Computed values

At the r2SCAN+rVV10 level, Cd2Zn2Te3Se (C2) shows a net moment of 0.00 μB per atom. At the r2SCAN level, TiOF (P4/mmm) (remark: the magnetic order is undecided) shows a net moment of 0.00 μB per atom. According to r2SCAN+rVV10, Ga2Al4O9 (P-3c1) has a net moment of 0.00 μB per atom. According to r2SCAN, Hf15TcO32 (P1) (remark: the magnetic order is undecided) has a net moment of 0.06 μB per atom. At the HSE06 level, Cu16Cd7SnSi8S32 (Cm) shows a net moment of 0.00 μB per atom. According to r2SCAN, Sc6IrO12 (R-3) has a net moment of 0.00 μB per atom. According to r2SCAN, CoAl4 (Cmmm) has a net moment of 0.00 μB per atom. At the r2SCAN+rVV10 level, KPt2In2 (I4/mmm) shows a net moment of 0.00 μB per atom. According to r2SCAN+U, γ-iron(III) oxide-hydroxide (Cmcm) has a net moment of 0.00 μB per atom. At the r2SCAN level, TiTa8 (I4/mmm) (remark: the magnetic order is undecided) shows a net moment of 0.00 μB per atom. At the r2SCAN level, Tl2Cu2SnTe4 (Ibam) shows a net moment of 0.00 μB per atom. At the r2SCAN+U level, Ba2CrMoO6 (I4/mmm) shows a net moment of 0.00 μB per atom. At the r2SCAN+rVV10 level, VCoB3 (Cmcm) shows a net moment of 0.00 μB per atom. At the HSE06 level, Ca2Ge2As3P (C2) shows a net moment of 0.00 μB per atom. According to r2SCAN, Sc2Mg2Zr (I4/mmm) (remark: the magnetic order is undecided) has a net moment of 0.23 μB per atom. According to r2SCAN+rVV10, Ca3TlBi2 (P4/mmm) has a net moment of 0.00 μB per atom. According to r2SCAN, IrZnIn (Pnma) has a net moment of 0.00 μB per atom. According to r2SCAN, lutetium hafnate (C2/m) has a net moment of 0.00 μB per atom. At the r2SCAN+rVV10 level, Ta2Cr3Si (P63/mmc) shows a net moment of 0.00 μB per atom. According to HSEsol, aurous sulfide (Pn-3m) has a net moment of 0.00 μB per atom. According to r2SCAN, La2Ni3Ga5 (Ibam) (remark: the magnetic order is undecided) has a net moment of 0.03 μB per atom. At the r2SCAN level, LuAu2 (I4/mmm) shows a net moment of 0.00 μB per atom. At the r2SCAN level, B2 MnNi (Pm-3m) shows a net moment of 2.40 μB per atom. According to r2SCAN+rVV10, K2Pb3(CO3)3F2 (P63/mmc) has a net moment of 0.00 μB per atom. At the r2SCAN level, GaSnF5 (C2/c) shows a net moment of 0.00 μB per atom. According to r2SCAN, PuInBi2 (P4/mmm) has a net moment of 0.00 μB per atom. According to HSE06, inverse trirutile Cr2TeO6 has a net moment of 0.00 μB per atom. At the r2SCAN level, Ho2AuZn16 (R3m) (remark: 4f moments left out) shows a net moment of 0.00 μB per atom. According to r2SCAN+rVV10, α-NbPt3 has a net moment of 0.00 μB per atom. According to rev-vdW-DF2, Lu2Se2S (Fddd) has a net moment of 0.00 μB per atom. According to r2SCANh, Zn16AsSe15 (Cm) has a net moment of 0.03 μB per atom. According to r2SCAN+rVV10, HgInAlTe4 (I-4) has a net moment of 0.00 μB per atom.